Simulation summary

Crystal & Symmetry & Case & Method & Remark & Result & experimental value \\
\hline
KMgBi & P4/nmm & (100) surface, 4.9 Å film & DFT-PBE & - & conduction band minimum below the vacuum level 2.28 eV & - \\
purple plague (AuAl2) & No. 225 & (111)-oriented surface, film thickness 6.9 Å & DFT (LDA) & - & computed bandgap energy 0.00 eV & bulk AuAl2 (Fm-3m): band gap 0 eV (a metal, no gap) \\
Cd3 Hg1 Pb2 Se2 Te4 & No. 8 & - & LAK & - & electron effective mass m* 0.29 m₀ & - \\
Y3Ru & Pnma & (010) surface, 13.6 Å film & PW91 & - & work function φ 1.89 eV & - \\
RhTe2 & Pnnm & (100) surface, 8.1 Å film & revPBE & - & work function φ 4.36 eV & - \\
Mo2 S8 Ta1 Ti1 & No. 25 & As_S defect (next to 1 Mo and 2 Ti), 1/32 substitution & r2SCAN+D3(BJ)-ATM & doubtful: it includes the strain energy of another functional's geometry & substitution energy 2.20 eV & - \\
Al2 Ga1 N3 & No. 156 & Si_Al defect (site 2 of 2), 1/8 substitution & PBE+D3(BJ) & doubtful & net spin magnetization integrated over the cell 0.003 Bohr magnetons; maximum local spin moment 0.001 Bohr magnetons & - \\
(010)-oriented Ge1 Hf1 O7 Y2 surface & No. 8 & film thickness 9.3 Å & TPSS & - & IP 5.74 eV & - \\